Calculated properties

Q: What does r2SCAN+rVV10 give for LiAuI4 (P21/c)?
A: The hole mass in the heaviest direction is 5.31 mₑ, the holes' distance to the next band at their edge is 0.14 eV, the electrons' least distance to the next band, among the states near their edge is 0.58 eV, the holes' least distance to the next band, among the states near their edge is 0.00 eV, the electron mass in the lightest direction within the layers is 0.58 mₑ and the ratio of the heaviest to the lightest electron mass within the layers is 5.1.

Q: What does r²SCAN give for W2Se3S (P-6m2, No. 187) (remark: or more)?
A: The hole mass in the heaviest direction is 50 mₑ.

Q: What does r²SCAN give for SbAs3Te6 (P3m1, No. 156)?
A: The hole mass in the heaviest direction is 0.35 mₑ, the holes' distance to the next band at their edge is 0.63 eV, the electrons' least distance to the next band, among the states near their edge is 0.22 eV, the holes' least distance to the next band, among the states near their edge is 0.26 eV and the complexity factor of the electrons in r2SCAN is 9.3.

Task: estimate the r²SCAN result for ErSeI (Pmmn).
Answer: hole mass in the heaviest direction 0.99 mₑ, density-of-states mass of the holes 1.55 mₑ, holes' distance to the next band at their edge 0.07 eV and holes' least distance to the next band, among the states near their edge 0.00 eV

Task: estimate the r2SCAN+rVV10 result for chromium sulfide bromide (I4_1md, No. 109).
Answer: hole mass in the heaviest direction 6.60 mₑ, holes' distance to the next band at their edge 0.14 eV, electrons' least distance to the next band, among the states near their edge 0.00 eV and holes' least distance to the next band, among the states near their edge 0.00 eV

Task: estimate the r²SCAN result for TaCu3Te2Se2 (Cmm2, No. 35).
Answer: hole mass in the heaviest direction 0.84 mₑ and holes' distance to the next band at their edge 0.08 eV

Q: What does r2SCAN+rVV10 give for CuTeSCl (P2_1/c, No. 14)?
A: The hole mass in the heaviest direction is 5.84 mₑ, the holes' distance to the next band at their edge is 0.07 eV, the electrons' least distance to the next band, among the states near their edge is 0.00 eV, the holes' least distance to the next band, among the states near their edge is 0.00 eV, the hole mass in the lightest direction within the layers is 2.26 mₑ and the ratio of the heaviest to the lightest hole mass within the layers is 1.2.

Q: What does r²SCAN give for Li2KSb (Fm-3m, No. 225)?
A: The hole mass in the heaviest direction is 0.438 mₑ, the holes' distance to the next band at their edge is 0.00 eV and the greatest mass of either carrier in any direction is 0.48 mₑ.